r2SCAN meta-GGA predicts that Cs2LiAl3F12 (R-3m) has a strongest Raman line of 546 cm-1, a strongest Raman line percent of area of 59, a strongest Raman line efficiency of 7.0 ×10⁻⁹ per cm per sr, a total Raman efficiency of 12 ×10⁻⁹ per cm per sr and a mean electronic permittivity of 2.07.
r2SCAN meta-GGA gives the inner-shell 2p electrons of Zn atoms in chalcopyrite SnZnP₂ (reference: zinc, in space group 194) a binding energy from the valence band top of 1021.26 eV, a binding energy shift of -0.54 eV, an initial state part of the shift of -1.10 eV and a screening part of the shift of 0.56 eV.
r2SCAN meta-GGA predicts that columbite-type MgV2O6 (Pbcn) (at 300 K) has a lattice thermal conductivity of 5.1 W/(m K), an isotopically pure lattice thermal conductivity of 5.1 W/(m K), a lattice thermal conductivity in 100 nm grains of 4.1 W/(m K), a lattice thermal diffusivity of 1.7 mm²/s, an isochoric heat capacity of 2.94 MJ/(m³ K) and a heat capacity weighted anharmonic linewidth percent of frequency of 2.1.
r2SCAN meta-GGA predicts that MgCu2-type Pd₂Ba has a rms displacement along one axis at 0 K (Ba) of 0.041 Å and a rms displacement along one axis at 0 K (Pd) of 0.041 Å.